half-Heusler niobium iron antimonide, neutral point defect Sb(Fe), 24-atom cell, from the pure elements by PW91 (remark: doubtful: it includes the strain energy of another functional's geometry) => E_f 8.59 eV
Al3As2Sb [Imm2] by PBE (remark: doubtful: it includes the strain energy of another functional's geometry) => E_form -0.36 eV per atom
VNbTa2Ti2C6 [Amm2] by SevenNet-0 (machine-learned potential) => speed of sound (shear waves, polycrystal) 3.823 km/s, Debye temperature from elastic wave velocities 579.5 K
CoVSi [F-43m], point defect Fe(Co), 1 in 16 by PBE => ΔE_sub 0.82 eV